Simulation summary

## AgIn, (100) thin film, slab thickness of about 7 Å, indexed in the ordered cell, In atoms nearest the surface replaced with Al
GGA-PBE results
work function Φ: 4.39 eV

## Cd$_{2}$PCl [P3m1], (11$\bar{2}$0) face, thickness t = 4.3 Å
SCAN results
E$_{vac}$ − E$_{VBM}$: 5.85 eV

## MnNiCl$_{4}$ [Cmmm], Ga incorporated on the Ni sublattice (GaNi), 1 in every 4 substituted
GGA-PBE results
remark: doubtful: the moment doesn't fit the electron count, so bands are partly filled on this k-mesh
total magnetization of the cell: 14.85 Bohr magnetons
highest spin moment of any atom: 4.361 Bohr magnetons

## polar orthorhombic ZrO$_{2}$, (100) face, thickness t = 5.3 Å
HSE06@PBE results
calculated electronic band gap: 5.68 eV
measured: bulk ZrO2 (phase not stated): band gap = 5.8 eV (indirect)

## ε-TaN [P$\bar{6}$2m], (10$\bar{1}$0) face, thickness t = 16.5 Å
GGA-PBEsol results
work function Φ: 4.45 eV
measured: TaN (phase not stated): work function = 4.3 eV (film, approximate, gate metal)

## ZrPtSi [Pnma], (010) face, thickness t = 7.8 Å
HSE results
remark: doubtful: the k-mesh, or the interpolation on it, may be too coarse
work function Φ: 4.48 eV

## MgHf2O5 [Cmcm]
r²SCAN results
ΔH$_{f}$: -3.67 eV per atom

## Zr$_{2}$S$_{3}$Te [P3m1], neutral Te vacancy (VTe), 24-atom simulation cell, with respect to the elemental phases
PBE+D3(BJ) results
defect formation energy: 2.75 eV